{"compound": "orthorhombic Zr₂B₃", "space_group": "Cmcm", "system": "-1% uniaxial strain along [001]", "method": "DFT-HSE06", "DOS near EF (about ±0.2 eV) [states/eV per atom]": 0.272, "strain energy per atom [meV per atom]": 1.832, "uniaxial normal stress (compression negative) [GPa]": -5.123}
{"compound": "A-type lanthanum(III) oxide", "system": "+4.5% shear strain between [1-100] and [0001]", "method": "DD-r2SCANH", "calculated Eg (direct) [eV]": 6.169, "experiment": "La2O3 (C-form, Ia-3): optical gap = 5.6 eV (film, onset of strong absorption, UV absorption edge)"}